DFT results

Within spin-polarized r2SCAN+rVV10 on geometries relaxed without spin, a shorted metal-ferroelectric-metal structure of Pca2_1 HfO2(001) with Ti-terminated TiN(111) as top and bottom electrodes (6 cation layers thick, TiN (NaCl structure) strained to the film's in-plane lattice, single-domain state, abrupt interfaces, polarization zero at cubic fluorite) (remark: the same calculation in HSE06 missed its lab check; the film is so thin that its interfaces distort its middle) is found to have an electron barrier (interface that the polarization points away from) of 1.11 eV, an electron barrier (interface that the polarization points toward) of 1.19 eV, a hole barrier (interface that the polarization points away from) of 3.84 eV and a hole barrier (interface that the polarization points toward) of 3.76 eV.

the Al-terminated θ-CuAl2(001) slab with one Si-for-Al substitution in its top atomic layer was studied in BEEF-vdW on rescaled rev-vdW-DF2 geometries (remark: the same calculation in rev-vdW-DF2 missed its lab check on pure metals), where its substitution energy (Si taken from solid Si, Al returned to solid Al) equals 0.25 eV and its segregation energy (from the like site 4.7 Å deep, negative if this site is favored) equals -0.30 eV.

The reaction OH* + HexSH → C6H13S* + H2O (HexSH = hexanethiol) on methyl-terminated amorphous SiO2 with residual OH (2.8 Si-CH3 and 1.4 OH per nm²), a model of SiOCH (in-plane cell area 1.45 nm²) was studied in ωB97M-V//r2SCAN+rVV10 with a CCSD(T) cluster correction (remark: r2SCAN+rVV10 missed its lab check on barriers; one patch of a glass that a learned potential made; the slab may have a lower form), where its transition-state energy (relative to the separated reactants) equals 1.06 eV.

Within transition-state theory on ωB97M-V//r2SCAN+rVV10, the reaction O-H* + HfCl4 → O-HfCl3* + HCl at a full inhibitor layer of butylphosphonic acid (bound by BuPO3H2 + OH* → PC4H10O3* + H2O; 5.4 per nm²), less one molecule per cell, on amorphous Al2O3 surface with an OH density of 7.2 nm⁻² (A = 1.11 nm², P = 10 Pa) (remark: not checked against measurements; from a constrained structure, not a true saddle; one patch of a glass that a learned potential made; the products lie above the transition state; the reference layer relaxed to a lower form; the slab has a lower form; the top may be a constrained point on the way into the layer; with estimated vibrations) is found to have a log10 of the rate constant of the reaction from the adsorbed state in s⁻¹ (250 °C) of 5.5.

The vacancy in diamond (C) (charge -2, spin 1, about C3v symmetry, nucleus: C with 3 C at 1.49 to 1.50 Å, with the most spin, mean of 3 alike) was studied in DFT-HSE06, where its isotropic ¹³C hyperfine coupling a equals 139 MHz, its axial ¹³C hyperfine coupling b (A∥ = a + 2b) equals 27.9 MHz, its net spin on the atom (in its Voronoi cell) equals 0.524 electrons, its net s spin on the atom (in its PAW sphere) equals 0.047 electrons and its net p spin on the atom (in its PAW sphere) equals 0.308 electrons.

Within r2SCAN-D4//ωB97X-D3(BJ), the process CaI(g) + e⁻ → Ca⁺(g) + I(g) + 2e⁻ (remark: not checked against measurements) is found to have a thermochemical threshold energy at 0 K of 9.01 eV.

1,3-diisopropylimidazol-2-ylidene adsorbed on bare Mo(110) surface (in-plane cell area 1.12 nm²) was studied in transition-state theory on r2SCAN+rVV10, where its Arrhenius activation energy of molecular desorption (250 °C) equals 3.88 eV, its log10 of the prefactor of molecular desorption in s⁻¹ (250 °C) equals 19.4, its log10 of the rate constant of molecular desorption in s⁻¹ (150 °C) equals -26.9, its log10 of the rate constant of molecular desorption in s⁻¹ (250 °C) equals -18.0, its log10 of the rate constant of molecular desorption in s⁻¹ (350 °C) equals -12.0 and its log10 of the rate constant of molecular desorption in s⁻¹ (450 °C) equals -7.7.

Within DFT-r2SCAN, interstitial O in zinc-blende GaAs (F-43m) (charge -2) is found to have a Bader charge of Ga (mean over 4 atoms 2.1 Å from the defect's centre) of 0.88 e, a Bader charge of As (mean over 6 atoms 3.0 Å from the defect's centre) of -0.67 e and a Bader charge of Ga (mean over 5 atoms 4.8 Å from the defect's centre) of 0.66 e.

Within RPBE ΔSCF on r2SCAN+rVV10 geometries, a Cl atom (bonded to S; one of 2 alike) of intact adsorbed SOCl2 on bare CoSi2(111), ending in a Si-Co-Si trilayer (coverage 0.91 per nm²) (remark: its lab check passed, but had no case like this; at best metastable, as a reacted form is lower) is found to have a core-level Cl 2p3/2 binding energy (from the Fermi level, calibrated to one measured line) of 197.85 eV.

Aluminum on a nickel site at an antiphase domain boundary lying on (110) in NiAl (Pm-3m) (R = 1/2[1-11], after in-plane sliding away from the ideal structure) was studied in PBEsol on r2SCAN geometries (remark: not checked against measurements), where its segregation energy (on the site nearest the fault plane, negative if bound) equals -0.558 eV.

SiCl3F* → SiCl2F* + Cl* on Ru/Si-terminated RuSi(110) with the CsCl structure was studied in harmonic transition-state theory on RPBE//rev-vdW-DF2 (remark: DFT didn't follow the whole path; the reactant is unbound in this method, so this means little), where its log10 of the forward rate constant in s⁻¹ (200 °C) equals 0.6, its log10 of the forward rate constant in s⁻¹ (300 °C) equals 2.6 and its log10 of the forward rate constant in s⁻¹ (400 °C) equals 3.9.

The reaction HF(g) → HF(surface, split or whole) on rearranged, initially bare monoclinic HfO2(001) surface at an adsorbed HF coverage of 2.8 nm⁻² (1.05 nm² slab cell) was studied in HSE06//r2SCAN+rVV10 (remark: not checked against measurements; a rebuilt layer, which a real surface needn't reach), where its mean reaction energy (from zero up to this coverage) equals -2.20 eV and its mean reaction energy (from 0.9 per nm² up to this coverage) equals -1.99 eV.